DFT results

crystal  case  theory  ZPE contribution to Ea (from the adsorbed state) [eV]  ΔZPE (separated reactants → transition state) [eV]  ZPE correction to the pre-reaction adsorption energy [eV]  zero-point contribution to the reaction energy, with reactants and products each at infinite separation [eV]
α-cristobalite SiO₂(101) with a single-silanol density of 4.9 nm⁻²  reaction O-Ge(OEt)3* + H2O → O-Ge(OH)(OEt)2* + EtOH (co-reactant's ligand exchange; following O-H* + Ge(OEt)4 → O-Ge(OEt)3* + EtOH; the grafted Ge is bonded to one O of the surface), 1.63 nm² cell  r2SCAN+rVV10  -0.11  0.02  0.12  0.06